formula & symmetry & system & functional & electron affinity χ [eV] \\
\hline
MgHg$_4$S$_5$ & #119 & (1 0 0) surface, top layer MgHg$_4$S$_5$, then MgHg$_4$S$_5$, from the bulk band edges & r2SCAN+rVV10 & 5.57 \\